With a mean-field microkinetic model on rev-vdW-DF2 (worse than guessing on published processes), we obtain for NbSi2 thermal ALD with alternating NbI5 and Si3H8 pulses, NbI5 first, on Si-terminated NbSi2(10-12) (doses: 10 Pa for 2 s then 100 Pa for 10 s, with 5 s purges) (remark: this model missed its lab check; saturation is unsure, as dense layers rebuild the surface; etching; that may be false, as this functional puts deposition too far uphill; the amount may depend on the film's assumed reach) a net per-cycle Nb growth at 200 °C of -5.0 atoms/nm², a net per-cycle Si growth at 200 °C of -10 atoms/nm², a net per-cycle Nb growth at 300 °C of -5.0 atoms/nm², a net per-cycle Si growth at 300 °C of -10 atoms/nm², a net per-cycle Nb growth at 400 °C of -5.0 atoms/nm² and a net per-cycle Si growth at 400 °C of -10 atoms/nm².